Calculated properties

crystal & system & method & remark & result \\
\hline
GeH2F–SiH3 + H2O (aqueous Ge–Si cleavage, SiGe cluster model) & 3 additional explicit water molecules, pure water, direct pathway without an adduct & DLPNO-CCSD(T)/CBS//B3LYP-D4 plus ωB97M-V/SMD solvation & this method missed its lab check; the change with temperature is unreliable; ωB97M-V's barriers for Ge and SiGe are far above those from measured etch rates & log10 of the Eyring rate per bond in s⁻¹ (80 °C, in pure water) -15.4; log10 of the Eyring rate per bond in s⁻¹ (160 °C, in pure water) -11.5 \\
F⁻/NH4⁺ attack on the Si–O bond of Si(NH2)3–OSiH3 (SiON cluster model) in water & 1 M pre-complexed etchant, +3 explicit H2O, associative route & LC-ωPBE-D3(BJ)/SMD//B3LYP-D4 & this method missed its lab check; the change with temperature is unreliable; probably overstates the barrier, as another protonated group would leave first & log10 of the Eyring rate per bond in s⁻¹ (80 °C, 1 mol/L of preassociated etchant) 3.0 \\
the aqueous cleavage of the Zr-N bond of Zr(OH)3-NHZr(OH)3 (a cluster model of the oxidised surface of a nitride of Zr) by HCl & 3 further explicit waters, etchant at 1 mol/L, its parts already together, a path on which the metal first binds the new group & r2SCAN-D4/SMD//B3LYP-D4 & this method missed its lab check; the change with temperature is unreliable; the metal has fewer neighbors than in many solids, so may react far more easily than its film; the metal may hold too few waters; ωB97M-V's barriers on metals are below measured ones; forms with a further bridge, which can be much lower, were left out & log10 of the Eyring rate per bond in s⁻¹ (80 °C, 1 mol/L of preassociated etchant) 6.6 \\
HF-induced Si–C bond rupture in SiF3-CH2Si(OH)3 (a molecular model of SiC or SiCO) in aqueous media & plus 3 explicit H2O, etchant conc. 1 M, proceeding associatively & PBE0-D3(BJ)/SMD//B3LYP-D4 & this method missed its lab check; the change with temperature is unreliable & log10 of the Eyring rate per bond in s⁻¹ (80 °C, 1 mol/L of etchant) -8.1 \\
Ge-Ge bond cleavage in Ge(OH)F2-GeH3 (a cluster model of germanium) by OH⁻ in aqueous solution & plus 3 explicit H2O, etchant conc. 1 M, proceeding associatively & ωB97M-V/C-PCM//B3LYP-D4 & this method missed its lab check; the change with temperature is unreliable; ωB97M-V's barriers for Ge and SiGe are far above those from measured etch rates & log10 of the Eyring rate per bond in s⁻¹ (80 °C, 1 mol/L of etchant) -5.4 \\
the aqueous cleavage of the Si-O bond of Si(OH)-O at a corner of the cube Si8O12, whose other corners bear H (a cluster model of SiO2) by acid hydrolysis with H3O⁺ & 3 further explicit waters, etchant at 1 mol/L, associative path & r2SCAN-D4/SMD//B3LYP-D4 & this method missed its lab check; the change with temperature is unreliable; probably too high, as the hydronium must stay beside the bond & log10 of the Eyring rate per bond in s⁻¹ (80 °C, 1 mol/L of etchant) -3.3; log10 of the Eyring rate per bond in s⁻¹ (160 °C, 1 mol/L of etchant) -2.0 \\
the aqueous cleavage of the Si-O bond of Si(OSiH3)2(OH)-OH (a cluster model of SiO2) by acid hydrolysis with H3O⁺ & 3 further explicit waters, etchant at 1 mol/L, associative path & ωB97M-V/C-PCM//B3LYP-D4 & this method missed its lab check; the change with temperature is unreliable; probably too high, as the hydronium must stay beside the bond & log10 of the Eyring rate per bond in s⁻¹ (80 °C, 1 mol/L of etchant) 0.8; log10 of the Eyring rate per bond in s⁻¹ (160 °C, 1 mol/L of etchant) 1.3 \\
SiF3–NHCH3 + H2O (aqueous Si–N cleavage, SiCN cluster model) & 3 additional explicit water molecules, pure water, associative mechanism & PBE0-D3(BJ)/SMD//B3LYP-D4 & this method missed its lab check; the change with temperature is unreliable; ωB97M-V's Si-N barriers are far below those from measured etch rates & log10 of the Eyring rate per bond in s⁻¹ (80 °C, in pure water) 5.5; log10 of the Eyring rate per bond in s⁻¹ (160 °C, in pure water) 7.0 \\
the aqueous cleavage of the Si-N bond of Si(NH2)3-NH2 (a cluster model of silicon nitride) by acid hydrolysis with H3O⁺ & 1 further explicit water, etchant at 1 mol/L, associative path & LC-ωPBE-D3(BJ)/SMD//B3LYP-D4 & this method missed its lab check; the change with temperature is unreliable; with so few waters the barrier may be far off; ωB97M-V's Si-N barriers are far below those from measured etch rates & log10 of the Eyring rate per bond in s⁻¹ (80 °C, 1 mol/L of etchant) 7.4; log10 of the Eyring rate per bond in s⁻¹ (160 °C, 1 mol/L of etchant) 8.7 \\
the aqueous cleavage of the Ge-Si bond of Ge(SiH3)(OH)2-SiH3 (a cluster model of SiGe) by HF2⁻ & 6 further explicit waters, etchant at 1 mol/L, associative path & r2SCAN-D4/SMD//B3LYP-D4 & this method missed its lab check; the change with temperature is unreliable; ωB97M-V's barriers for Ge and SiGe are far above those from measured etch rates & log10 of the Eyring rate per bond in s⁻¹ (80 °C, 1 mol/L of etchant) -8.5 \\
oxidation of the Si–Si bond in the silicon cluster model Si(SiH3)(OH)2-SiH3 by HO2⁻ in aqueous solution & +1 explicit H2O, [etchant] = 1 M, multi-step oxidation mechanism & LC-ωPBE-D3(BJ)/SMD//B3LYP-D4 & this method missed its lab check; the change with temperature is unreliable; rough, as its top isn't a saddle; with so few waters the barrier may be far off & log10 of the Eyring rate per bond in s⁻¹ (80 °C, 1 mol/L of etchant) 6.7 \\
reaction in which H2O2 oxidizes the Si-Si bond of the silicon model cluster Si(SiH3)F2-SiH3 in water & 1 M etchant, +2 explicit H2O, multi-step oxidation & ωB97M-V/C-PCM//B3LYP-D4 & this method missed its lab check; the change with temperature is unreliable & log10 of the Eyring rate per bond in s⁻¹ (80 °C, 1 mol/L of etchant) -0.8 \\
aqueous Ta-O scission with HF as the etching species (TaO(OH)2-OTaO(OH)2 cluster for Ta2O5) & with 6 extra explicit water molecules and 1 M etchant, route where the new group first attaches to the metal & LC-ωPBE-D3(BJ)/SMD//B3LYP-D4 & this method missed its lab check; the change with temperature is unreliable; the metal has fewer neighbors than in many solids, so may react far more easily than its film; the metal may hold too few waters; ωB97M-V's barriers on metals are below measured ones; forms with a further bridge, which can be much lower, were left out & log10 of the Eyring rate per bond in s⁻¹ (80 °C, 1 mol/L of etchant) 3.5 \\
aqueous-phase reaction of HF with SiH2(SiH3)-SiH3 (Si cluster model) that breaks the Si-Si bond & plus 2 explicit H2O, etchant conc. 1 M, proceeding associatively & PBE0-D3(BJ)/SMD//B3LYP-D4 & this method missed its lab check; the change with temperature is unreliable & log10 of the Eyring rate per bond in s⁻¹ (80 °C, 1 mol/L of etchant) -6.3 \\
HF2⁻-mediated Si–Ge bond scission in the SiGe model cluster SiF3-Ge(GeH3)3 in water & plus 3 explicit H2O, etchant conc. 1 M, proceeding associatively & r2SCAN-D4/SMD//B3LYP-D4 & this method missed its lab check; the change with temperature is unreliable; rough, as its top isn't a saddle; ωB97M-V's barriers for Ge and SiGe are far above those from measured etch rates & log10 of the Eyring rate per bond in s⁻¹ (80 °C, 1 mol/L of etchant) 6.9 \\
NH2O⁻-mediated Si–Ge bond scission in the SiGe model cluster Si(OH)3-GeH3 in water & plus 3 explicit H2O, etchant conc. 1 M, proceeding associatively & LC-ωPBE-D3(BJ)/SMD//B3LYP-D4 & this method missed its lab check; the change with temperature is unreliable; ωB97M-V's barriers for Ge and SiGe are far above those from measured etch rates & log10 of the Eyring rate per bond in s⁻¹ (80 °C, 1 mol/L of etchant) 5.9 \\
the aqueous cleavage of the Si-Si bond of Si(SiH3)(OH)2-SiH3 (a cluster model of silicon) by HF & no further explicit waters, etchant at 1 mol/L, direct path with no adduct & ωB97M-V/C-PCM//B3LYP-D4 & this method missed its lab check; the change with temperature is unreliable & log10 of the Eyring rate per bond in s⁻¹ (80 °C, 1 mol/L of etchant) -10.9 \\
the aqueous cleavage of the Si-N bond of SiF2-NH in the ring SiF2NH(SiH2NH) (a cluster model of silicon nitride) by water (helped by H3PO4) & 3 further explicit waters, etchant at 1 mol/L, associative path & PBE0-D3(BJ)/SMD//B3LYP-D4 & this method missed its lab check; the change with temperature is unreliable; another path, with a much lower barrier, may be taken instead; ωB97M-V's Si-N barriers are far below those from measured etch rates & log10 of the Eyring rate per bond in s⁻¹ (80 °C, 1 mol/L of etchant) 4.9; log10 of the Eyring rate per bond in s⁻¹ (160 °C, 1 mol/L of etchant) 6.1 \\
reaction of the SiCN model cluster Si(CH3)(OH)2-NHSiH3 with HF2⁻ and NH4⁺ in water that breaks the Si–N bond & 1 M pre-complexed etchant, +3 explicit H2O, associative route & PBE0-D3(BJ)/SMD//B3LYP-D4 & this method missed its lab check; the change with temperature is unreliable; ωB97M-V's Si-N barriers are far below those from measured etch rates & log10 of the Eyring rate per bond in s⁻¹ (80 °C, 1 mol/L of preassociated etchant) 2.2 \\
the aqueous cleavage of the Si-O bond of Si(OH)F2-OSi(OH)3 (a cluster model of SiO2) by HO2⁻ (keeping its O-O bond) & 3 further explicit waters, etchant at 1 mol/L, associative path & LC-ωPBE-D3(BJ)/SMD//B3LYP-D4 & this method missed its lab check; the change with temperature is unreliable & log10 of the Eyring rate per bond in s⁻¹ (80 °C, 1 mol/L of etchant) 1.4 \\
aqueous-phase H2O2 oxidation of the Si-Si bond in a Si(OH)3-Si(GeH3)3 cluster representing SiGe & 1 M etchant, +3 explicit H2O, multi-step oxidation & LC-ωPBE-D3(BJ)/SMD//B3LYP-D4 & this method missed its lab check; the change with temperature is unreliable & log10 of the Eyring rate per bond in s⁻¹ (80 °C, 1 mol/L of etchant) -6.5 \\
the aqueous cleavage of the Ge-Si bond of GeH(SiH3)F-SiH3 (a cluster model of SiGe) by OH⁻ & 3 further explicit waters, etchant at 1 mol/L, associative path & LC-ωPBE-D3(BJ)/SMD//B3LYP-D4 & this method missed its lab check; the change with temperature is unreliable; ωB97M-V's barriers for Ge and SiGe are far above those from measured etch rates & log10 of the Eyring rate per bond in s⁻¹ (80 °C, 1 mol/L of etchant) -6.0 \\
aqueous-phase Si–N bond scission by F⁻/NH4⁺ in the SiN_x model cluster Si(OH)F2-NHSiH3 & 1 M pre-complexed etchant, +3 explicit H2O, associative route & r2SCAN-D4/SMD//B3LYP-D4 & this method missed its lab check; the change with temperature is unreliable; ωB97M-V's Si-N barriers are far below those from measured etch rates & log10 of the Eyring rate per bond in s⁻¹ (80 °C, 1 mol/L of preassociated etchant) 7.3 \\
aqueous cleavage of the Si-H bond of SiH-H on an edge of a ten-atom cage cut from silicon and capped with H, as on a (100) face (a cluster model of silicon) by F⁻ with NH4⁺ & 3 additional explicit water molecules, 1 M preassociated etchant, direct pathway without adduct formation & LC-ωPBE-D3(BJ)/SMD//B3LYP-D4 & this method missed its lab check; the change with temperature is unreliable; a lower path may exist & log10 of the Eyring rate per bond in s⁻¹ (80 °C, 1 mol/L of preassociated etchant) -3.3 \\
reaction of aqueous NH2O⁻ with Si(OSiH3)(SiH3)2-H (a cluster model of the native oxide on silicon) that breaks the Si-H bond & plus 3 explicit H2O, etchant conc. 1 M, proceeding associatively & r2SCAN-D4/SMD//B3LYP-D4 & this method missed its lab check; the change with temperature is unreliable & log10 of the Eyring rate per bond in s⁻¹ (80 °C, 1 mol/L of etchant) 4.3 \\
cleavage of the Ti–O bond of TiF3–OSi(OH)3, a molecular model of titanium silicate, by H2O2 in aqueous solution with retention of the O–O linkage & with 3 extra explicit water molecules and 1 M etchant, route where the new group first attaches to the metal & LC-ωPBE-D3(BJ)/SMD//B3LYP-D4 & this method missed its lab check; the change with temperature is unreliable; the metal has fewer neighbors than in many solids, so may react far more easily than its film; the metal may hold too few waters; ωB97M-V's barriers on metals are below measured ones; forms with a further bridge, which can be much lower, were left out & log10 of the Eyring rate per bond in s⁻¹ (80 °C, 1 mol/L of etchant) 8.4 \\
aqueous cleavage of the Si-Si bond of SiF3-SiH2PH2 (a cluster model of phosphorus-doped silicon) by water & 3 additional explicit water molecules, pure water, associative mechanism & DLPNO-CCSD(T)/CBS//B3LYP-D4 plus ωB97M-V/SMD solvation & this method missed its lab check; the change with temperature is unreliable & log10 of the Eyring rate per bond in s⁻¹ (80 °C, in pure water) -3.3; log10 of the Eyring rate per bond in s⁻¹ (160 °C, in pure water) -1.8 \\
Hf(OH)3–OHf(OH)3 + H2O (aqueous Hf–O cleavage, HfO2 cluster model) & hydrolysis in pure H₂O, 2 explicit waters in addition to the reactants & LC-ωPBE-D3(BJ)/SMD//B3LYP-D4 & this method missed its lab check; the change with temperature is unreliable; the metal has fewer neighbors than in many solids, so may react far more easily than its film; the metal may hold too few waters; ωB97M-V's barriers on metals are below measured ones; forms with a further bridge, which can be much lower, were left out & log10 of the Eyring rate per bond in s⁻¹ (80 °C, in pure water) 5.1; log10 of the Eyring rate per bond in s⁻¹ (160 °C, in pure water) 6.5 \\
SnF3–OSn(OH)3 + H2O (aqueous Sn–O cleavage, SnO2 cluster model) & hydrolysis in pure H₂O, 3 explicit waters in addition to the reactants & ωB97M-V/C-PCM//B3LYP-D4 & this method missed its lab check; the change with temperature is unreliable; the metal has fewer neighbors than in many solids, so may react far more easily than its film; the metal may hold too few waters; ωB97M-V's barriers on metals are below measured ones; forms with a further bridge, which can be much lower, were left out & log10 of the Eyring rate per bond in s⁻¹ (80 °C, in pure water) 2.4; log10 of the Eyring rate per bond in s⁻¹ (160 °C, in pure water) 4.3 \\
the aqueous cleavage of the Ge-Si bond of GeH2(SiH3)-SiH3 (a cluster model of SiGe) by F⁻ & 1 further explicit water, etchant at 1 mol/L, direct path with no adduct & r2SCAN-D4/SMD//B3LYP-D4 & this method missed its lab check; the change with temperature is unreliable; with so few waters the barrier may be far off; ωB97M-V's barriers for Ge and SiGe are far above those from measured etch rates & log10 of the Eyring rate per bond in s⁻¹ (80 °C, 1 mol/L of etchant) -7.4 \\
aqueous cleavage of the Ge-Ge bond of GeH3-GeH3 (a cluster model of germanium) by water (helped by NH3) & direct reaction in 1 M etchant without forming an adduct, 3 extra explicit solvent waters & LC-ωPBE-D3(BJ)/SMD//B3LYP-D4 & this method missed its lab check; the change with temperature is unreliable; ωB97M-V's barriers for Ge and SiGe are far above those from measured etch rates & log10 of the Eyring rate per bond in s⁻¹ (80 °C, 1 mol/L of etchant) -9.4 \\
aqueous etch step in which acetic acid breaks the In-As bond of the InAs model cluster In(OH)2(H2O)-AsH2 & with 3 extra explicit water molecules and 1 M etchant, route where the new group first attaches to the metal & r2SCAN-D4/SMD//B3LYP-D4 & this method missed its lab check; the change with temperature is unreliable; the metal has fewer neighbors than in many solids, so may react far more easily than its film; the metal may hold too few waters; ωB97M-V's barriers on metals are below measured ones & log10 of the Eyring rate per bond in s⁻¹ (80 °C, 1 mol/L of etchant) -0.9 \\